Relaxed structures from a DFT study of these cases:
- P on Si's site with added H near the interface of nitrided SiO2 on 4H-SiC(11-20)
- P on Si's site near the interface of nitrided SiO2 on 4H-SiC(11-20)

They can include metastable forms and reference structures, such as a clean host or a free molecule. Learned potentials proposed many of the starting structures, and made any amorphous part.

A periodic cell (C68H4N12O60PSi106, charge -1), relaxed in r2SCAN:
251
Lattice="10.6618 0 0 0 10.0772 0 0.2082 1.0451 27.3764" pbc="T T T"
Si 2.639 0.166 0.601
C 2.726 2.125 0.561
Si 0.95 2.874 0.638
Si 8.02 0.393 0.731
Si 9.955 5.381 0.682
Si 6.198 7.81 0.706
C 6.306 9.683 0.698
Si 6.27 2.845 0.781
N 0.88 4.637 0.846
Si 4.592 5.28 0.777
Si 0.941 7.836 0.768
N 1.01 9.599 0.846
N 7.857 2.144 0.903
N 6.216 4.598 0.889
N 4.625 7.032 0.899
N 10.015 7.131 0.89
C 0.045 2.12 2.13
C 8.939 4.66 2.118
C 7.21 7.163 2.136
C 3.623 9.652 2.124
Si 0.08 0.231 2.172
Si 5.38 0.256 2.201
C 5.351 2.139 2.24
Si 3.587 2.738 2.204
Si 8.915 2.77 2.176
C 3.587 4.634 2.215
Si 1.824 5.265 2.202
Si 7.168 5.276 2.194
C 1.879 7.146 2.212
Si 3.65 7.745 2.207
Si 8.985 7.791 2.177
C 8.967 9.693 2.155
Si 2.725 0.21 3.714
Si 8.074 0.239 3.737
C 2.699 2.109 3.724
C 8.069 2.143 3.746
Si 0.923 2.744 3.725
C 0.94 4.636 3.742
Si 9.827 5.275 3.727
C 9.837 7.176 3.74
Si 6.305 7.79 3.725
C 0.944 9.678 3.736
C 6.291 9.683 3.723
Si 6.276 2.759 3.763
C 6.29 4.652 3.75
Si 4.5 5.266 3.762
C 4.523 7.167 3.758
Si 0.963 7.785 3.753
Si 0.067 0.229 5.286
Si 5.401 0.23 5.276
C 0.056 2.124 5.272
C 5.387 2.125 5.283
Si 3.606 2.741 5.278
Si 8.943 2.752 5.291
C 3.61 4.631 5.285
C 8.945 4.641 5.268
Si 1.833 5.264 5.286
Si 7.169 5.274 5.288
C 1.849 7.161 5.278
C 7.184 7.168 5.252
Si 3.628 7.786 5.291
Si 8.957 7.789 5.283
C 3.62 9.676 5.261
C 8.951 9.679 5.273
C 2.723 2.122 6.817
C 8.055 2.126 6.824
Si 0.946 2.747 6.82
Si 6.276 2.75 6.826
C 0.948 4.635 6.818
C 6.282 4.637 6.817
Si 4.507 5.267 6.827
Si 9.836 5.272 6.82
C 4.516 7.163 6.816
C 9.847 7.164 6.809
Si 0.961 7.784 6.821
Si 6.293 7.787 6.8
C 0.955 9.675 6.823
C 6.284 9.677 6.806
Si 2.731 10.305 6.82
Si 8.062 10.307 6.823
C 5.386 2.117 8.348
C 1.864 7.162 8.339
C 7.176 7.167 8.305
C 10.721 2.122 8.354
Si 3.615 2.747 8.367
Si 8.942 2.749 8.371
C 3.616 4.635 8.357
C 8.945 4.637 8.354
Si 1.842 5.268 8.358
Si 7.168 5.279 8.364
Si 3.637 7.784 8.367
Si 8.955 7.778 8.357
C 3.619 9.675 8.359
C 8.952 9.673 8.355
Si 0.065 10.303 8.374
Si 5.399 10.3 8.359
C 2.722 2.124 9.912
C 8.047 2.118 9.902
Si 0.94 2.743 9.902
Si 6.27 2.745 9.891
C 0.95 4.631 9.89
C 6.274 4.62 9.884
Si 4.517 5.271 9.897
Si 9.831 5.273 9.901
C 4.531 7.165 9.897
C 9.888 7.165 9.869
Si 0.984 7.782 9.881
Si 6.331 7.762 9.909
C 0.961 9.674 9.918
C 6.286 9.666 9.883
Si 2.737 10.302 9.916
Si 8.057 10.299 9.902
C 7.266 7.109 11.277
C 5.388 2.116 11.424
C 10.707 2.112 11.432
C 8.935 4.61 11.438
C 3.634 4.654 11.437
Si 1.848 5.261 11.422
Si 7.17 5.326 11.402
C 1.883 7.166 11.408
Si 8.928 7.762 11.394
C 8.937 9.673 11.437
Si 5.415 10.277 11.431
Si 8.922 2.732 11.456
Si 3.605 2.757 11.457
Si 3.677 7.785 11.455
C 3.622 9.681 11.468
Si 10.711 10.292 11.468
Si 9.848 5.272 12.931
C 9.9 7.154 12.92
Si 0.996 7.779 12.946
C 2.66 2.147 13.031
C 8.011 2.104 13.036
Si 0.889 2.717 12.995
Si 6.245 2.774 12.968
C 0.935 4.619 12.965
C 6.271 4.654 12.987
Si 4.503 5.298 13
C 6.273 9.696 13.024
Si 2.699 10.34 13.007
Si 8.06 10.268 13.004
C 4.54 7.18 13.073
C 0.947 9.669 13.065
P 5.967 8.05 13.859
N 1.972 7.114 14.234
N 7.359 7.107 14.246
N 10.574 1.994 14.315
N 5.2 2.196 14.251
N 3.485 4.642 14.308
N 9.009 9.558 14.342
Si 1.875 5.383 14.396
Si 7.246 5.35 14.411
Si 8.969 7.799 14.384
Si 5.318 10.517 14.435
Si 8.988 2.752 14.521
Si 3.626 2.898 14.459
C 9.002 4.658 14.529
Si 3.544 7.848 14.547
C 3.601 9.734 14.52
Si 10.596 10.318 14.546
H 3.054 10.106 15.395
O 0.92 5.134 15.722
O 9.659 7.102 15.716
O 6.359 10.389 15.664
H 8.424 2.273 15.804
O 6.453 4.924 15.767
Si 9.983 5.493 15.891
O 3.138 2.534 16.001
O 3.884 7.277 16.039
O 0.428 9.901 16.081
O 4.154 4.691 17.123
Si 5.739 5.05 17.186
Si 6.363 10.039 17.202
Si 3.33 3.337 17.409
O 9.551 5.074 17.404
Si 4.585 7.581 17.449
O 5.094 9.111 17.559
O 7.736 9.323 17.605
O 5.833 6.577 17.698
Si 0.526 9.962 17.707
O 6.387 1.349 17.989
O 0.426 1.433 18.14
O 1.897 3.597 18.086
O 6.409 4.001 18.219
O 1.937 9.371 18.249
O 4.208 2.547 18.538
O 3.497 7.326 18.622
O 10.056 9.168 18.576
Si 5.812 2.605 18.773
Si 0.951 2.671 19.012
Si 9.884 5.038 18.978
Si 8.504 9.307 19.018
O 0.445 6.056 19.332
O 10.323 3.548 19.44
Si 2.739 8.527 19.379
O 7.881 8.051 19.826
O 8.624 5.511 19.898
O 8.256 10.621 19.953
O 3.888 9.429 20.072
O 1.82 2.175 20.284
O 6.313 2.439 20.293
O 1.774 7.942 20.546
Si 0.661 6.801 20.758
Si 8.433 6.875 20.77
Si 7.203 1.257 20.967
O 9.897 7.407 21.247
O 6.129 10.202 21.444
Si 4.547 9.835 21.483
Si 2.339 1.862 21.763
O 3.743 1.086 21.91
O 1.042 5.724 21.916
O 7.465 6.623 22.031
O 8.071 1.972 22.142
O 1.164 0.989 22.472
O 4.313 8.605 22.511
O 2.608 3.206 22.632
O 9.689 4.128 22.661
O 7.006 4.225 22.958
Si 8.334 3.289 23.055
Si 0.184 5.173 23.178
Si 6.839 5.806 23.294
O 5.302 6.322 23.544
Si 4.944 7.902 23.82
O 10.172 6.389 23.974
O 6.399 8.55 24.034
Si 1.015 10.853 24.068
Si 2.301 3.41 24.208
O 1.198 4.573 24.277
O 10.127 10.722 24.431
O 1.909 9.601 24.517
O 8.595 2.801 24.586
O 7.684 6.004 24.672
O 1.63 2.073 24.821
O 7.553 10.539 25.011
O 3.602 3.742 25.088
Si 9.093 6.676 25.122
O 4.01 8.239 25.111
O 8.884 8.277 25.053
Si 8.894 1.339 25.199
Si 7.425 8.949 25.19
Si 2.852 9.181 25.763
Si 4.046 3.988 26.622
O 9.537 6.126 26.576
O 6.886 8.402 26.603
O 3.398 10.496 26.605
O 9.176 1.306 26.781
O 5.6 3.468 26.824
H 0.416 3.609 26.779
O 4.117 5.617 26.839
O 1.893 8.369 26.782
H 5.977 11.079 27.186

A periodic cell (C68H4N12O60PSi106, charge +1), relaxed in HSE06:
251
Lattice="10.6618 0 0 0 10.0772 0 0.2082 1.0451 27.3764" pbc="T T T"
Si 2.633 0.168 0.611
C 2.724 2.129 0.581
Si 8.014 0.403 0.737
Si 0.951 2.881 0.652
Si 9.953 5.386 0.691
Si 6.2 7.814 0.725
C 6.303 9.688 0.718
Si 6.264 2.851 0.799
Si 4.591 5.282 0.795
Si 0.939 7.842 0.784
N 7.847 2.149 0.931
N 0.874 4.641 0.871
N 6.211 4.601 0.919
N 4.631 7.032 0.929
N 10.017 7.133 0.92
N 1.007 9.603 0.871
C 0.04 2.126 2.146
C 8.935 4.666 2.135
C 3.62 9.656 2.14
Si 0.076 0.237 2.181
Si 5.376 0.261 2.21
Si 3.581 2.741 2.211
Si 8.911 2.775 2.186
C 3.581 4.638 2.235
Si 1.819 5.271 2.213
Si 7.166 5.282 2.209
C 1.879 7.151 2.233
C 7.209 7.169 2.168
Si 3.649 7.75 2.218
Si 8.983 7.796 2.191
C 8.964 9.698 2.167
C 5.344 2.143 2.261
Si 2.72 0.216 3.714
Si 8.07 0.246 3.736
C 2.692 2.115 3.737
Si 0.918 2.749 3.726
Si 9.823 5.281 3.728
Si 6.301 7.796 3.738
C 6.288 9.688 3.739
C 8.063 2.148 3.761
Si 6.272 2.764 3.768
C 0.934 4.642 3.758
C 6.285 4.658 3.771
Si 4.495 5.272 3.767
C 4.521 7.172 3.778
C 9.833 7.181 3.761
Si 0.959 7.792 3.758
C 0.94 9.684 3.751
Si 0.06 0.238 5.283
Si 5.394 0.237 5.272
C 0.049 2.131 5.283
C 5.38 2.132 5.297
Si 3.599 2.748 5.275
Si 8.939 2.76 5.29
C 3.604 4.638 5.298
C 8.94 4.649 5.28
Si 1.828 5.271 5.285
Si 7.166 5.281 5.292
C 1.844 7.168 5.295
C 7.178 7.175 5.287
Si 3.621 7.795 5.291
Si 8.951 7.799 5.287
C 3.615 9.684 5.271
C 8.946 9.687 5.283
C 2.716 2.131 6.825
C 8.047 2.135 6.832
Si 0.941 2.755 6.814
Si 6.271 2.759 6.82
C 0.942 4.643 6.827
C 6.275 4.648 6.832
Si 4.497 5.274 6.822
Si 9.832 5.278 6.812
C 4.506 7.171 6.834
C 9.838 7.172 6.827
Si 0.951 7.795 6.817
Si 6.281 7.797 6.813
C 0.948 9.684 6.831
C 6.279 9.685 6.817
Si 2.722 10.316 6.809
Si 8.056 10.319 6.813
Si 8.951 7.797 8.349
Si 5.386 10.322 8.337
C 5.38 2.137 8.357
C 10.715 2.131 8.36
Si 3.604 2.757 8.359
Si 8.94 2.755 8.359
C 3.606 4.646 8.363
C 8.941 4.644 8.358
Si 1.83 5.275 8.352
Si 7.168 5.276 8.354
C 1.838 7.17 8.355
C 7.177 7.17 8.359
Si 3.612 7.799 8.353
C 3.611 9.688 8.359
C 8.947 9.684 8.358
Si 10.723 10.316 8.364
C 2.713 2.135 9.913
C 8.044 2.133 9.906
Si 0.933 2.752 9.895
Si 6.269 2.756 9.881
C 0.94 4.642 9.895
C 6.274 4.651 9.898
Si 4.499 5.277 9.884
Si 9.826 5.269 9.889
C 4.513 7.176 9.897
C 9.835 7.165 9.893
Si 0.96 7.794 9.883
Si 6.275 7.808 9.862
C 0.95 9.682 9.922
C 6.282 9.687 9.874
Si 2.723 10.317 9.896
Si 8.062 10.319 9.884
C 5.386 2.132 11.42
C 10.704 2.129 11.436
Si 8.92 2.74 11.45
C 8.922 4.642 11.442
C 3.625 4.658 11.429
Si 1.836 5.262 11.418
Si 7.148 5.264 11.432
C 1.864 7.172 11.409
C 7.152 7.2 11.445
Si 3.637 7.806 11.421
Si 8.985 7.807 11.421
C 3.615 9.693 11.45
C 8.947 9.689 11.431
Si 5.393 10.311 11.388
Si 3.592 2.758 11.451
Si 10.728 10.31 11.468
Si 9.849 5.279 12.947
C 9.9 7.169 12.949
P 6.333 7.79 12.935
C 6.306 9.615 12.94
C 2.668 2.142 13.034
C 8.012 2.109 13.029
Si 0.89 2.718 13
Si 6.252 2.751 12.965
C 0.934 4.623 12.966
C 6.266 4.645 13.004
Si 4.49 5.27 12.983
C 4.63 7.186 13.005
Si 1.016 7.793 12.957
Si 2.711 10.337 12.996
Si 8.095 10.289 12.994
C 0.957 9.678 13.075
N 5.23 2.113 14.234
N 2.068 7.098 14.191
N 7.288 7.168 14.18
N 10.569 2.006 14.31
N 3.502 4.623 14.293
N 9.019 9.582 14.331
Si 1.89 5.371 14.391
Si 7.23 5.367 14.439
Si 8.944 7.836 14.4
Si 5.351 10.435 14.377
Si 8.987 2.761 14.524
Si 3.649 2.865 14.462
C 8.987 4.674 14.527
Si 3.617 7.827 14.483
C 3.657 9.683 14.469
Si 10.611 10.336 14.567
H 3.153 10.035 15.379
O 6.362 10.085 15.567
O 0.903 5.204 15.694
O 9.567 7.109 15.723
H 8.409 2.276 15.793
O 6.453 5.002 15.792
Si 9.962 5.51 15.907
O 4.204 7.324 15.898
O 3.164 2.528 15.987
O 0.442 9.905 16.079
O 4.158 4.687 17.104
Si 5.732 5.068 17.226
Si 6.391 10.017 17.161
Si 3.343 3.327 17.412
O 9.542 5.076 17.397
Si 4.629 7.606 17.437
O 5.12 9.132 17.602
O 7.757 9.335 17.603
O 6.401 1.428 17.726
Si 0.531 9.981 17.724
O 5.827 6.576 17.776
O 0.407 1.453 18.117
O 1.906 3.575 18.068
O 6.419 4.001 18.207
O 1.946 9.431 18.273
O 3.404 7.34 18.442
O 4.234 2.518 18.497
O 10.065 9.161 18.554
Si 5.842 2.573 18.692
Si 0.945 2.672 19.013
Si 9.868 5.032 18.985
Si 8.52 9.288 19.022
O 0.431 6.041 19.319
Si 2.735 8.502 19.349
O 10.311 3.542 19.41
O 7.892 8.026 19.8
O 8.61 5.501 19.891
O 8.263 10.595 19.945
O 3.948 9.284 20.061
O 6.325 2.339 20.191
O 1.796 2.184 20.286
O 1.779 7.897 20.501
Si 0.654 6.777 20.75
Si 8.428 6.863 20.773
Si 7.205 1.218 20.962
O 9.895 7.395 21.23
O 6.135 10.168 21.439
Si 4.557 9.781 21.471
O 3.732 1.039 21.804
Si 2.345 1.842 21.755
O 1.025 5.703 21.903
O 7.459 6.621 22.028
O 8.044 1.98 22.116
O 1.178 0.978 22.48
O 4.313 8.603 22.544
O 2.666 3.162 22.636
O 9.676 4.119 22.663
O 6.998 4.228 22.95
Si 8.317 3.284 23.048
Si 0.179 5.153 23.176
Si 6.838 5.805 23.298
O 5.305 6.322 23.557
Si 4.94 7.895 23.848
O 10.188 6.365 23.991
O 6.393 8.537 24.074
Si 1.02 10.851 24.076
Si 2.325 3.392 24.2
O 1.212 4.541 24.243
O 10.134 10.735 24.446
O 1.898 9.594 24.538
O 8.568 2.783 24.571
O 7.696 5.994 24.667
O 1.654 2.063 24.821
O 7.562 10.521 25.036
O 3.601 3.747 25.107
Si 9.101 6.663 25.125
O 4.001 8.235 25.135
O 8.887 8.26 25.065
Si 8.89 1.337 25.202
Si 7.433 8.934 25.213
Si 2.844 9.178 25.776
Si 4.045 3.993 26.635
O 9.538 6.13 26.591
O 6.91 8.402 26.64
O 3.387 10.491 26.629
O 9.164 1.332 26.789
H 0.417 3.617 26.794
O 1.89 8.374 26.808
O 5.594 3.472 26.852
O 4.115 5.617 26.868
H 5.973 11.077 27.203

A periodic cell (C68H4N12O60PSi106, charge -1), relaxed in HSE06:
251
Lattice="10.6618 0 0 0 10.0772 0 0.2082 1.0451 27.3764" pbc="T T T"
Si 2.629 0.17 0.619
C 2.718 2.133 0.582
Si 8.008 0.408 0.746
Si 0.944 2.885 0.661
Si 9.947 5.39 0.702
Si 6.195 7.819 0.733
C 6.297 9.693 0.718
Si 6.258 2.856 0.808
Si 4.586 5.286 0.803
Si 0.934 7.844 0.791
N 7.842 2.154 0.93
N 0.87 4.646 0.871
N 6.206 4.606 0.918
N 4.625 7.038 0.923
N 10.01 7.138 0.917
N 1.001 9.606 0.868
C 0.033 2.13 2.146
C 8.928 4.67 2.137
C 3.614 9.66 2.139
Si 0.071 0.24 2.188
Si 5.37 0.266 2.216
Si 3.575 2.746 2.22
Si 8.904 2.779 2.195
C 3.576 4.643 2.235
Si 1.812 5.275 2.222
Si 7.159 5.286 2.218
C 1.873 7.155 2.232
C 7.204 7.173 2.165
Si 3.644 7.753 2.224
Si 8.978 7.8 2.198
C 8.958 9.703 2.167
C 5.338 2.148 2.261
Si 2.713 0.221 3.723
Si 8.063 0.251 3.747
C 2.684 2.12 3.736
Si 0.91 2.754 3.737
Si 9.816 5.286 3.741
Si 6.294 7.801 3.745
C 0.932 9.689 3.749
C 6.281 9.694 3.735
C 8.056 2.154 3.761
Si 6.264 2.77 3.778
C 0.928 4.647 3.758
C 6.279 4.664 3.771
Si 4.489 5.277 3.777
C 4.514 7.178 3.773
C 9.826 7.187 3.76
Si 0.952 7.796 3.767
Si 0.053 0.243 5.294
Si 5.388 0.243 5.279
C 0.041 2.136 5.281
C 5.373 2.138 5.294
Si 3.592 2.753 5.285
Si 8.931 2.765 5.303
C 3.597 4.643 5.295
C 8.932 4.655 5.28
Si 1.821 5.277 5.296
Si 7.159 5.289 5.304
C 1.836 7.174 5.291
C 7.17 7.182 5.279
Si 3.614 7.8 5.297
Si 8.942 7.803 5.298
C 3.608 9.689 5.266
C 8.939 9.693 5.283
C 2.707 2.134 6.818
C 8.04 2.142 6.832
Si 0.933 2.76 6.824
Si 6.264 2.769 6.832
C 0.935 4.648 6.824
C 6.269 4.657 6.831
Si 4.491 5.281 6.833
Si 9.824 5.286 6.828
C 4.497 7.177 6.822
C 9.827 7.179 6.825
Si 0.94 7.8 6.827
Si 6.274 7.803 6.823
C 0.941 9.689 6.826
C 6.27 9.692 6.806
Si 2.715 10.319 6.819
Si 8.047 10.324 6.828
C 5.373 2.147 8.35
C 1.827 7.175 8.346
C 7.157 7.187 8.347
Si 5.385 10.332 8.343
C 10.707 2.136 8.356
Si 3.597 2.763 8.364
Si 8.931 2.764 8.375
C 3.6 4.645 8.355
C 8.934 4.652 8.359
Si 1.826 5.281 8.363
Si 7.16 5.299 8.37
Si 3.603 7.798 8.358
Si 8.928 7.8 8.366
C 3.605 9.693 8.354
C 8.941 9.691 8.356
Si 10.713 10.319 8.373
C 6.288 9.715 9.847
C 2.706 2.144 9.902
C 8.043 2.14 9.909
Si 0.929 2.758 9.902
Si 6.263 2.771 9.893
C 0.937 4.646 9.891
C 6.278 4.661 9.9
Si 4.498 5.28 9.89
Si 9.821 5.277 9.906
C 4.492 7.16 9.864
C 9.822 7.171 9.89
Si 0.946 7.794 9.891
Si 6.246 7.833 9.91
C 0.937 9.685 9.911
Si 2.708 10.327 9.903
Si 8.056 10.324 9.9
C 10.707 2.124 11.432
C 5.377 2.153 11.405
Si 3.599 2.769 11.447
C 8.929 4.635 11.445
C 3.626 4.662 11.428
Si 1.843 5.281 11.42
C 1.859 7.183 11.387
C 7.2 7.172 11.406
Si 3.67 7.831 11.417
C 3.585 9.724 11.437
C 8.941 9.686 11.442
Si 5.386 10.303 11.383
Si 8.922 2.741 11.465
Si 7.156 5.276 11.462
Si 8.982 7.795 11.454
Si 10.721 10.302 11.477
P 5.989 8.034 12.419
Si 1.013 7.778 12.949
C 6.307 9.736 12.937
C 2.671 2.143 13.027
C 8.025 2.113 13.037
Si 0.896 2.717 12.999
Si 6.258 2.77 12.962
C 0.944 4.62 12.956
C 6.286 4.659 13.021
Si 4.513 5.276 12.991
Si 9.853 5.283 12.96
C 4.536 7.158 13.003
C 9.914 7.165 12.952
Si 2.705 10.339 12.986
Si 8.098 10.278 13.031
C 0.962 9.668 13.07
N 5.227 2.128 14.231
N 2.05 7.086 14.2
N 10.588 1.985 14.304
N 3.513 4.613 14.293
Si 3.655 2.866 14.447
Si 1.907 5.356 14.381
N 7.403 7.09 14.401
N 9.034 9.56 14.352
Si 5.352 10.454 14.364
Si 9.014 2.761 14.527
C 9.039 4.644 14.544
Si 7.281 5.426 14.482
Si 3.606 7.816 14.472
Si 8.928 7.766 14.459
C 3.66 9.68 14.458
Si 10.606 10.312 14.552
H 3.154 10.034 15.365
O 6.333 10.129 15.592
O 0.976 5.114 15.712
O 9.813 7.117 15.723
H 8.443 2.251 15.793
O 6.479 4.826 15.784
Si 10.04 5.501 15.886
O 4.152 7.332 15.921
O 3.164 2.515 15.982
O 0.465 9.913 16.083
O 4.174 4.668 17.12
Si 5.765 5.015 17.188
Si 6.406 9.999 17.162
Si 3.353 3.312 17.392
O 9.597 5.066 17.392
Si 4.664 7.569 17.423
O 5.168 9.087 17.642
O 7.791 9.337 17.594
O 5.864 6.532 17.726
Si 0.555 9.958 17.707
O 6.424 1.384 17.802
O 1.928 3.566 18.082
O 0.444 1.421 18.154
O 6.412 3.986 18.253
O 1.964 9.384 18.263
O 4.23 2.487 18.49
O 3.478 7.312 18.495
O 10.093 9.158 18.576
Si 5.834 2.556 18.706
Si 0.971 2.66 19.014
Si 9.905 5.02 18.965
Si 8.541 9.288 19.009
O 0.469 6.024 19.332
Si 2.767 8.482 19.341
O 10.34 3.533 19.427
O 7.917 8.027 19.803
O 8.65 5.494 19.888
O 8.269 10.584 19.957
O 3.939 9.319 20.073
O 6.3 2.328 20.224
O 1.823 2.186 20.303
O 1.814 7.885 20.512
Si 0.683 6.771 20.749
Si 8.457 6.856 20.756
Si 7.206 1.21 20.958
O 9.922 7.385 21.236
Si 4.563 9.786 21.477
O 6.145 10.158 21.464
Si 2.36 1.844 21.765
O 3.745 1.039 21.855
O 1.048 5.706 21.921
O 7.485 6.615 22.018
O 8.052 1.976 22.116
O 1.183 0.987 22.491
O 4.315 8.595 22.543
O 2.672 3.166 22.651
O 9.682 4.124 22.667
O 7.005 4.228 22.947
Si 8.324 3.281 23.039
Si 0.186 5.158 23.179
Si 6.854 5.808 23.284
O 5.319 6.322 23.549
Si 4.943 7.894 23.847
O 10.196 6.368 23.998
O 6.393 8.538 24.078
Si 1.026 10.854 24.084
Si 2.326 3.394 24.212
O 1.206 4.537 24.256
O 1.902 9.594 24.541
O 10.14 10.738 24.456
O 8.572 2.785 24.567
O 7.703 5.996 24.66
O 1.659 2.063 24.834
O 7.565 10.522 25.025
O 3.602 3.754 25.115
Si 9.104 6.665 25.129
O 4 8.232 25.133
O 8.887 8.262 25.064
Si 8.891 1.341 25.205
Si 7.433 8.937 25.217
Si 2.845 9.178 25.784
Si 4.041 3.998 26.647
O 9.535 6.134 26.595
O 6.909 8.411 26.641
O 3.385 10.493 26.629
O 9.154 1.337 26.79
H 0.417 3.623 26.797
O 1.884 8.376 26.808
O 5.591 3.479 26.853
O 4.113 5.623 26.869
H 5.968 11.083 27.203
